Q: What does PBE0-D3(BJ)/SMD//B3LYP-D4 give for the wet-etch step in which H3PO4 in water breaks the B-N bond of the SiBN cluster model B(OH)2-NHSiH3 (plus 3 explicit H2O, etchant conc. 1 M, proceeding associatively) (remark: this method missed its lab check)?
A: The Gibbs energy of the reactant complex relative to the separated reactants (25 °C) is 17.2 kJ/mol, the Gibbs energy of the first transition state relative to the separated reactants (B-O forms, 25 °C) is 50.8 kJ/mol, the Gibbs energy of the intermediate relative to the separated reactants (adduct, 25 °C) is 5.0 kJ/mol, the Gibbs energy of the second transition state relative to the separated reactants (B-N breaks, 25 °C) is 29.7 kJ/mol and the Gibbs energy of the product complex relative to the separated reactants (25 °C) is -9.2 kJ/mol.

Q: What does ωB97M-V/C-PCM//B3LYP-D4 give for the aqueous cleavage of the Si-Br bond of Si(SiH3)3-Br (a cluster model of silicon after a halogen's etch) by water (helped by HF) (3 further explicit waters, etchant at 1 mol/L, associative path) (remark: this method missed its lab check)?
A: The Gibbs energy of the reactant complex relative to the separated reactants (25 °C) is 30.6 kJ/mol, the Gibbs energy of the intermediate relative to the separated reactants (adduct, 25 °C) is 27.3 kJ/mol and the Gibbs energy of the product complex relative to the separated reactants (25 °C) is 19.3 kJ/mol.